We ran DFT-r2SCAN on Al2 V1 (space group I41/amd) and found that its formation energy from the elements is -0.25 eV per atom.
When Co3 Mo2 Si1 (space group P63/mmc) is calculated with DFT-PBEsol, the bulk modulus B is 291 GPa.
When Zn3Mn9O16 (space group P-4m2) is calculated with DFT-r2SCAN, the bulk modulus B is 153 GPa.
When La2MgIn8 (space group P4/mmm) is calculated with isotropic Eliashberg theory in r2SCAN, the r2SCAN superconducting transition temperature from isotropic Eliashberg theory including any spin-orbit correction is 1.3 K.
When CuRhSnS4 (space group P4122) is calculated with DFT-HSE06, the calculated direct gap Eg^dir is 2.05 eV.
We ran r2SCAN+rVV10, from the optical spectrum on Bi3 La3 Y2 (space group P63/mcm) and found that its Drude plasma energy ħω_p is 1.72 eV.
When In4 P4 S1 Zn1 (space group R3m) is calculated with DFT-HSE06, the smallest HSE06 direct gap between the first and second conduction bands near the band edge (up to 5 eV) is 0.64 eV.
When chalcopyrite silver aluminum telluride is calculated with r2SCAN+rVV10, the formation energy from the elements is -0.40 eV per atom.